Relaxed structures from a DFT study of a regular O atom near the interface of HfO2 on Si(001)

They can include metastable forms and reference structures, such as a clean host or a free molecule. Learned potentials proposed many of the starting structures, and made any amorphous part.

A reaction's end (H5Hf39O90Si104, charge +1), relaxed in HSE06:
238
Lattice="10.8885 0 0 0 10.8885 0 -0.3885 -0.5417 31.6355" pbc="T T T"
O 1.22 9.44 0.046
O 6.457 9.571 0.004
O 1.155 4.152 0.307
Si 7.599 8.39 0.429
Si 5.341 10.727 0.446
Si 0.074 10.519 0.507
Si 2.376 3.094 0.572
Si 10.839 5.209 0.65
Si 2.29 8.313 0.644
Si 5.803 4.991 0.731
Si 7.413 3.2 0.774
Si 1.192 1.355 1.717
Si 9.258 9.486 1.765
Si 6.494 1.36 1.868
Si 3.942 4.139 1.94
Si 9.27 4.065 1.939
Si 1.093 6.801 1.945
Si 6.645 6.81 1.922
Si 3.857 9.541 1.862
Si 2.508 0.04 3.196
Si 7.963 0.019 3.151
Si 10.678 2.642 3.17
Si 5.215 8.155 3.22
Si 10.599 8.17 3.232
Si 5.18 2.69 3.297
Si 2.549 5.496 3.258
Si 8.012 5.496 3.313
Si 1.16 4.059 4.527
Si 1.124 9.547 4.541
Si 6.608 9.537 4.532
Si 3.836 1.349 4.638
Si 9.319 1.334 4.566
Si 6.595 4.086 4.586
Si 3.871 6.834 4.631
Si 9.341 6.826 4.673
Si 5.249 -0.015 5.926
Si 10.666 -0.011 5.937
Si 7.968 2.715 5.922
Si 10.726 5.425 5.936
Si 2.485 8.193 5.935
Si 7.942 8.196 5.948
Si 2.488 2.733 5.953
Si 5.234 5.442 5.954
Si 1.134 1.359 7.291
Si 6.606 1.351 7.294
Si 3.871 4.079 7.316
Si 9.339 4.074 7.274
Si 1.171 6.795 7.314
Si 6.6 6.816 7.293
Si 3.878 9.524 7.282
Si 9.315 9.526 7.318
Si 2.521 0.003 8.619
Si 10.682 2.723 8.649
Si 7.985 5.451 8.612
Si 5.225 8.157 8.645
Si 7.958 -0.004 8.677
Si 5.245 2.709 8.658
Si 2.529 5.441 8.689
Si 10.678 8.151 8.662
Si 3.861 1.34 10.006
Si 9.337 1.369 10.012
Si 1.154 4.062 10.032
Si 6.635 4.101 9.971
Si 3.91 6.796 10.037
Si 9.328 6.773 10.021
Si 1.186 9.522 9.983
Si 6.574 9.508 10.018
Si 10.734 0.01 11.332
Si 7.996 2.77 11.339
Si 5.203 -0.019 11.374
Si 2.518 2.693 11.387
Si 5.284 5.415 11.371
Si 10.699 5.427 11.398
Si 7.92 8.106 11.353
Si 2.539 8.171 11.359
Si 6.563 1.442 12.615
Si 9.333 9.507 12.574
Si 3.918 4.045 12.712
Si 1.224 6.783 12.715
Si 1.174 1.338 12.785
Si 9.348 4.073 12.787
Si 6.605 6.743 12.797
Si 3.863 9.5 12.782
Si 7.971 0.059 13.794
Si 10.671 8.159 13.94
Si 5.253 2.708 14.117
Si 2.633 5.425 14.081
Si 5.202 8.096 14.13
Si 2.525 -0.016 14.181
Si -0.14 2.74 14.159
Si 7.981 5.385 14.191
Si 6.67 9.603 15.136
Si 9.23 1.327 15.287
Si 9.46 6.776 15.395
Si 1.106 9.422 15.407
Si 3.954 1.312 15.549
Si 1.307 4.1 15.504
Si 6.583 4.032 15.584
Si 3.913 6.727 15.623
Si 8.108 8.356 16.412
Si 10.319 -0.283 16.54
Si 1.974 7.622 16.635
Si 5.546 -0.005 16.734
Si 0.329 5.872 16.697
Si 7.668 2.3 16.759
Si 2.915 2.973 16.879
Si 5.144 5.21 17.09
O 9.171 9.497 17.187
O 6.624 1.121 17.305
O 6.979 7.674 17.318
O 4.035 4.025 17.564
O 10.6 0.416 18.008
H 8.364 2.843 17.951
H 2.167 8.055 18.037
O 5.005 9.911 17.96
O -0.026 5.415 18.205
O 2.371 2.328 18.282
O 5.747 5.757 18.516
Hf 5.994 7.998 19.028
Hf 9.243 10.217 19.294
Hf 1.01 1.385 19.438
O 7.741 8.961 19.414
O 1.692 10.292 19.531
O 3.926 7.893 19.575
Hf 3.697 9.996 19.696
O 10.593 2.828 19.786
O 8.1 0.877 19.889
Hf 10.13 4.847 19.948
O 8.593 6.137 19.855
O 4.33 1.062 19.962
O 5.98 3.003 20.037
Hf 3.945 3.172 20.176
O 10.132 8.739 20.297
Hf 6.844 4.95 20.433
O 2.499 4.565 20.483
O 8.518 3.763 20.632
O 5.51 9.734 20.619
O 6.535 7.117 20.74
O 10.509 0.369 20.77
Hf 6.258 0.913 20.767
O 2.099 1.976 21.05
O 4.832 5.056 21.044
Hf 3.36 6.615 21.128
Hf 8.403 7.834 21.164
Hf 9.234 2.004 21.362
O 0.357 5.26 21.536
Hf 0.871 9.567 21.459
O 1.535 7.635 21.575
O 2.955 10.07 21.623
O 7.648 9.858 21.898
O 7.345 1.928 22.186
O 4.054 2.885 22.22
Hf 1.68 3.798 22.268
O 4.435 7.67 22.33
O 9.159 6.335 22.423
O 6.915 4.923 22.489
O 5.28 0.477 22.641
O -0.202 2.804 22.562
Hf 3.235 0.875 22.701
Hf 5.729 9.099 22.741
O 10.203 8.717 22.839
O 3.058 5.435 22.923
Hf 0.179 6.753 22.986
Hf 5.028 4.517 23.203
O 1.098 -0.278 23.276
O 7.436 7.937 23.258
O 9.255 0.744 23.409
O 2.066 2.233 23.661
Hf 8.646 9.735 23.71
Hf 7.856 5.98 24.005
Hf 0.24 1.461 24.078
Hf 6.805 1.473 24.087
O 0.893 5.033 24.056
O 1.657 7.723 24.35
O 5.971 3.219 24.403
O 6.699 10.343 24.427
O 3.37 -0.274 24.459
O 5.758 5.963 24.522
O 9.966 6.631 24.842
O 5.021 8.562 24.773
Hf 2.637 5.988 24.93
O 3.681 4.235 25.065
O 8.581 4.39 25.223
Hf 1.736 9.596 25.202
O 0.295 2.832 25.544
O 5.162 1.313 25.608
O 8.886 9.568 25.709
O 0.789 0.384 25.796
O 8.015 1.479 25.774
Hf 10.552 4.773 25.76
O 7.68 6.993 25.852
Hf 4.846 10.252 25.89
Hf 5.707 7.22 26.101
Hf 4.418 2.991 26.359
O 1.45 5.637 26.541
O 3.694 6.809 26.482
Hf 9.418 7.718 26.551
O 0.371 8.725 26.73
O 3.104 9.505 26.77
Hf 7.845 3.253 26.86
O 5.974 4.128 26.92
O 6.303 9.181 27.074
Hf 8.073 -0.17 27.305
Hf 0.532 1.8 27.355
O 2.576 2.639 27.353
O 9.825 3.348 27.36
O 9.945 5.959 27.508
O 9.895 0.433 27.869
O 4.607 0.261 27.96
O 7.183 1.65 28.046
Hf 2.397 6.599 28.107
O 6.161 6.7 28.129
O 8.998 8.847 28.23
O 1.48 0.159 28.593
O 3.734 5.215 28.645
Hf 0.052 9.609 28.55
O 7.87 4.286 28.74
O 4.801 2.896 28.849
Hf 3.205 9.912 28.796
Hf 5.902 4.847 28.902
Hf 10.149 4.592 29.018
O 1.719 8.405 28.963
O 0.584 2.934 29.084
Hf 2.563 3.565 29.169
O 1.266 5.311 29.185
Hf 6.401 8.454 29.18
O 7.086 -0.484 29.261
Hf 5.721 1.136 29.298
O 4.43 8.419 29.256
H 9.069 -0.419 30.425
O 7.504 7.394 30.542
O 4.464 -0.039 30.637
O 10.013 10.292 30.557
O 2.759 2.421 30.79
O 5.379 4.886 30.811
H 7.252 2.308 30.93
O 9.783 5.114 30.89
H 2.555 7.094 31.132
